Compound & Case & Functional & Remark & Isotropic part of the 177Hf hyperfine tensor at the atom with the largest spin, charge state +2 [MHz] \\
\hline
nitrogen vacancy near the HfO$_2$/GaN(0001) interface & GaN (000-1) N-face against HfO$_2$, interface 2, 0.9 Å into GaN, site bonded to 3 Ga + 1 Hf & HSE06 & one site in one model; the defect moves or rebonds away from this site; this method missed its lab check & 170.4 \\